First-principles data

At the MS2 level, Sc₂GaAlO₆ (R3) (+3% biaxial strain parallel to (0001)) shows a theoretical direct band gap of 4.602 eV.

According to hybrid DFT (HSE06), Ba₂ZrTiO₆ (P4/mmm) has a theoretical direct band gap of 3.490 eV.